Within TASK, ordered ZnGePSb₀.₅As₀.₅ [P1] (+2.4% biaxial strain parallel to (001), zero out-of-plane strain) is found to have a calculated smallest direct gap of 0.980 eV.
Within DFT-HSE06, HgAg₂SiSeTe₃ [Cm] is found to have a density of 6.208 g/cm³, a mean distance to the nearest neighbour of 2.529 Å, a lattice constant a of 8.905 Å, a lattice constant b of 8.768 Å, a lattice constant c of 7.583 Å and a β of the conventional cell of 125.0 °.
Within rSCAN, ordered Ta₀.₅Nb₀.₅As₀.₅P₀.₅ [Imm2] is found to have a volume of 16.6 Å³/atom.
Within DFT-HSE06, HgAsAlSeTe₃ [P1] is found to have a density of 5.556 g/cm³, a mean distance to the nearest neighbour of 2.540 Å, a lattice constant a of 5.686 Å, a lattice constant b of 6.411 Å, a lattice constant c of 7.084 Å and a mean distance from the As site to its 4 nearest neighbours of 2.824 Å.
ordered Cs₀.₇₅Rb₁.₂₅S [Pm] was studied in DFT-PBEsol, where its energy of formation equals -1.03 eV/atom.
SnAgBa [Imm2] was studied in DFT-PBEsol, where its lowest optical phonon at the zone centre (negative if imaginary) equals 50.41 cm⁻¹.
Rh₃IrYCa [R3m] was studied in r²SCAN+SOC, where its energy of formation equals -0.66 eV/atom.
PtK₂P₂ [Cmcm] was studied in DFT-PBEsol, where its calculated smallest direct gap equals 0.580 eV.
Within DFT-r2SCAN, barium zincate (BaZnO₂) [Cmcm] (-1% equibiaxial strain in (010)) is found to have a calculated smallest direct gap of 2.867 eV.
Ba2CaZn3O3S3 [R3] was studied in LC-ωPBE, where its calculated band gap equals 8.66 eV.
Within MS1, SnCd₄S₅ [I4/mmm] is found to have a density of states within about 0.2 eV of the Fermi level of 0.087 states/eV per atom.
Within DFT-HSE06, Al₂Ru [P4/mmm] is found to have an energy of formation of -0.65 eV/atom.
Within SCAN, tantalum disilicide (TaSi₂) [Fddd] (+4.5% [100]/[001] shear strain) is found to have a density of states within about 0.2 eV of the Fermi level of 0.258 states/eV per atom.
Ag₂Cs₃Br [P4/mmm] was studied in SevenNet-l3i5 (machine-learned potential), where its shear modulus (Hill average) equals 4.68 GPa, its Young's modulus (Hill average) equals 12.39 GPa, its elastic constant C11 equals 20.42 GPa, its elastic constant C12 equals 5.91 GPa, its elastic constant C13 equals 8.10 GPa and its elastic constant C33 equals 21.55 GPa.
ordered Mg₀.₂₅Hg₀.₁₂₅Zn₀.₆₂₅Se [P3m1] (+3% [112̄0] uniaxial strain, lateral dimensions fixed) was studied in DFT-PBEsol, where its energy relative to the unstrained cell equals 5.622 meV/atom and its uniaxial stress, positive in tension equals 2.443 GPa.
IrCsTe₂ [P6₃/mmc] was studied in DFT-PBEsol, where its elastic Debye temperature equals 194.3 K.
NaCs₂AsBr₅Cl [I4mm] was studied in DFT-PBEsol, where its highest zone-centre vibration of the computed cell equals 219.4 cm⁻¹ and its energy of mixing from Cs2NaAsBr6 and Cs2NaAsCl6 in the Fm-3m structure equals 1.732 meV/atom.
Within PET-OMat-S (machine-learned potential), Sr2CoAuP [P4/mmm] is found to have an elastic constant C44 of 1.24 GPa and a Poisson's ratio (Hill average) of 0.353.
Within DFT-PBEsol, CdPbTeO6 [P312] is found to have an elastic constant C33 of 114.5 GPa, an elastic constant C44 of 27.79 GPa, a Poisson's ratio (Hill average) of 0.342, a longitudinal speed of sound in a polycrystal of 4.634 km/s, a transverse speed of sound in a polycrystal of 2.270 km/s and an elastic Debye temperature of 319.1 K.
ordered Mg₀.₂Cd₀.₄Hg₀.₄Se [I4̄m2] (-1.2% axial strain in the [110] direction) was studied in vdW-DF, where its energy relative to the unstrained cell equals 0.282 meV/atom and its uniaxial stress, positive in tension equals -0.233 GPa.
Within DFT-PBEsol, SnNi₆Sb [P6̄m2] is found to have a longitudinal speed of sound in a polycrystal of 5.412 km/s, a transverse speed of sound in a polycrystal of 2.724 km/s and an elastic Debye temperature of 392.7 K.
Within DFT-r2SCAN, cesium silver bismuth chloride double perovskite (-2.4% equibiaxial strain in (001)) is found to have a lowest optical phonon at the zone centre (negative if imaginary) of -33.89 cm⁻¹, a mean electronic relative permittivity of 3.866, a long-wavelength refractive index (mean over directions) of 1.966 and a birefringence (extraordinary less ordinary index) of -0.057.
HfCu3 [Pm-3m] (on the lattice of VCu3) was studied in DFT-r2SCAN, where its lowest optical phonon at the zone centre (negative if imaginary) equals 104.3 cm⁻¹.
AlRhNiZn [Imm2] was studied in AM05, where its calculated band gap equals 0.00 eV.
VTi₂Ta₂N₅ [P6̄m2] was studied in DFT-HSE06, where its calculated band gap equals 0.00 eV.
ordered In₀.₂Al₀.₈As₀.₈Sb₀.₂ [Imm2] was studied in DFT-PBEsol (remark: doubtful), where its mean electronic relative permittivity equals 11.00, its mean lattice thermal conductivity at 300 K equals 18.64 W/(m K), its mean lattice thermal conductivity at 300 K with a single isotope of each element equals 18.72 W/(m K) and its long-wavelength refractive index (mean over directions) equals 3.316.
Within HISS, GaCu₂Mg [P4/mmm] (+3.6% [100]/[001] shear strain) is found to have a calculated band gap of 0.00 eV.
InLaF₆ [Fm3̄m] (+1% equibiaxial strain in (001)) was studied in DFT-PBEsol (remark: without LO-TO splitting), where its top optical phonon equals 563 cm-1.
Within rVV10, Bi₂SSe₂ [C2/m] (remark: without LO-TO splitting) is found to have a top optical phonon of 231 cm-1.
Ga₅N₄As [Imm2] was studied in DFT-PBEsol, where its volume equals 13.1 Å³/atom.
ordered Hf₀.₅Zr₀.₅PtGa₂ [Amm2] was studied in DFT-HSE06, where its longitudinal speed of sound in a polycrystal equals 4.658 km/s, its transverse speed of sound in a polycrystal equals 2.472 km/s and its elastic Debye temperature equals 321.6 K.
GaAuNiLa [R3m] was studied in DFT-HSE06 (remark: without LO-TO splitting), where its top optical phonon equals 195 cm-1.